formula	system	method	remark	result
polar o-Hf₀.₅Zr₀.₅O₂ with 3.12% of the cations replaced by Ba and 1.56% of the O sites left vacant as compensation	single-domain (111) epitaxial film at -2% in-plane biaxial strain, single Zr₁₆Hf₁₅BaO₆₃ SQS, 1 ∥ long axis, 3 ∥ polarization defined relative to the fluorite phase	GGA-PBEsol	not checked against measurements	elastic constant C11 398 GPa; elastic constant C22 360 GPa; elastic constant C33 349 GPa; elastic constant C23 121 GPa; elastic constant C13 128 GPa; elastic constant C12 161 GPa
SiO₂(101) (α-cristobalite, single SiOH: 4.9 nm⁻²)	C atom (in C13H17HfO; bonded to H, 2 C and Hf; one of 8 alike) of the adsorbed product of the step O-H* + Hf(MeCp)2Me(OMe) → O-Hf(MeCp)2(OMe)* + CH4, adsorption density 0.61 nm⁻²	HSE06 ΔSCF on r2SCAN+rVV10 geometries	its lab check passed, but had no case like this; the product may have lower forms	core-level C 1s binding energy (from the vacuum level of the adsorbate-free surface, calibrated to one measured line) 290.20 eV